First-principles data

Q: What does r2SCAN+rVV10 give for a trigonal Ag$_2$F(01$\bar{1}$1)/cubic TiC(100) stack?
A: The work of separation is 1.88 J/m², the shortest distance across is 2.14 Å and the contact potential is 0.116 eV.

Task: estimate the r2SCAN+rVV10 result for WSTe/GeBi$_2$Te$_4$ bilayer (remark: unreliable, as it has next to no gap).
Answer: binding energy 16.3 meV/Å², spacing 3.80 Å and interface dipole -0.118 eV

Task: estimate the r2SCAN meta-GGA result for CuGa$_3$P$_2$Te$_2$ (space group P$\bar{4}$m2, #115).
Answer: strain at the best match to InP(001) that keeps its symmetry 3.7 %, smallest cell that fits InP(001) within 2% 157 Å², strain at the best simple match to InP(001) that keeps its symmetry 3.7 % and strain at the best simple match to InP(001) 3.7 %

Q: What does r2SCAN+rVV10 give for a rhombohedral MgCN$_2$(01$\bar{1}$2)/wurtzite-stannite Cu$_2$MgSiSe$_4$(110) stack?
A: The work of separation is 0.373 J/m², the shortest distance across is 2.13 Å and the interface dipole is -1.08 eV.

Q: What does a dielectric-dependent hybrid+SOC give for the β-In$_{0.25}$Ga$_{1.75}$O$_3$–β-Al$_{1.25}$In$_{0.25}$Ga$_{0.5}$O$_3$ heterointerface, strained to β-Al$_{0.25}$Ga$_{1.75}$O$_3$ ($\bar{2}$01) (remark: this method failed a lab check: barrier for holes)?
A: The hole barrier from the first layer into the second is 0.289 eV.

Task: estimate the r2SCAN meta-GGA result for Sc2FeSi2 (space group C2/m).
Answer: energy given off on taking up solid Mg 0.00 eV per Mg atom and mass that the first step takes up as Mg 0.0 %

Q: What does r2SCAN+rVV10 give for a tetragonal Zr$_3$Te(110)/perovskite PrScO$_3$(100) stack (remark: this method failed a lab check: work of separation)?
A: The work of separation is 2.18 J/m².

Q: What does r2SCAN+rVV10 give for a tetragonal CuAl$_2$(211)/cubic CoSi(110) stack?
A: The work of separation is 2.63 J/m², the shortest distance across is 2.33 Å and the contact potential is -0.862 eV.

Task: estimate the r2SCAN+rVV10 result for a Ruddlesden-Popper Ba$_2$ZrS$_4$(001)/tetragonal AlGaAs$_2$(001) [zincblende (100)] stack.
Answer: work of separation 0.600 J/m², shortest distance across 2.34 Å and interface dipole -1.96 eV

Q: What does r2SCAN+rVV10 give for Pmmn CuTe(001) on P63mc ZnO(10-10)?
A: The shortest distance across is 2.96 Å and the interface dipole is -0.694 eV.

Q: What does r2SCAN meta-GGA give for half-Heusler YPdBi?
A: The formation energy is -1.1 eV per atom.

Q: What does r2SCAN+rVV10 give for an orthorhombic Sr$_3$P$_4$(010)/orthorhombic GeSe(100) stack?
A: The work of separation is 0.639 J/m², the shortest distance across is 2.49 Å and the interface dipole is -1.29 eV.